DFT results

Formula; Space group; System; Functional; Remark; Result
Ca2CoAg intermetallic; P4/mmm, #123; -; MACE-MPA-0 (machine-learned potential); without LO-TO splitting; top zone-centre optical mode 185 cm-1
Na2LiAg2F5 (sodium lithium silver fluoride); Imm2, #44; 3 GPa; PBE; -; average volume per atom 13 Å3/atom